## amorphous InGaZnO4, In atom (with a share of the trapped electrons; neighbours O at 2.09, 2.11, 2.18 and 2.39 Å; nearest metal In at 2.68 Å; 4.05 Å from the defect) at interstitial H (charge -1; as a hydroxyl; nearest metals Ga at 2.5 Å, Zn at 2.7 Å, In at 3.0 Å, In at 3.2 Å and Zn at 3.6 Å)
r²SCAN results
remark: a learned potential made the glass; metals trap two of the electrons, and in HSE06 such forms are almost never as stable as charge +1; includes a lasting rearrangement of the glass
change in s-orbital occupation in the atomic sphere relative to the same atom in the defect-free structure: 0.13